Calculated properties

TaMo in Pm-3m, +0.5% biaxial strain in the (111) plane by vdW-DF-cx (remark: without LO-TO splitting) -> highest-frequency Γ mode without LO–TO splitting 228 cm^-1
Sr₂CaV₂O₇ in I4/mmm, No. 139 by PBE+U -> largest single-site spin moment (m_max) 0.960 μ_B
rock-salt TiN in Fm-3m, +1.5% uniaxial strain along [110], other dimensions held by GGA-PBEsol -> average nearest-neighbor distance ⟨dNN⟩ 2.103 Å, d_min(N–first shell) 2.103 Å, longest N–neighbour distance in the first coordination sphere 2.119 Å
AgAlTe2 in Amm2 by r²SCAN+D3(BJ)-ATM -> D(E) averaged from about 0.2 eV below to about 0.2 eV above EF 0.211 states/eV per atom, mean Fermi velocity ⟨vF⟩ 9.887 10⁵ m/s
In₂GaSb₃ in Imm2, No. 44 by PET-MAD-S 1.6 (machine-learned potential) -> ΔEf -0.23 eV atom⁻¹
IrCoSi₄ in P4/mmm, No. 123 by PET-OMat-S (machine-learned potential) (remark: without LO-TO splitting) -> highest-frequency Γ mode without LO–TO splitting 375 cm^-1
ScGaN₂ in R3̄m, No. 166, ε_[112̄0] = +3%, uniaxial by GGA-PBEsol -> average volume per atom 10.5 Å³/atom
NbSeI₂, free-standing 2D crystal, -1.2% in-plane biaxial strain by GGA-PBEsol -> electron affinity (EA) 4.67 eV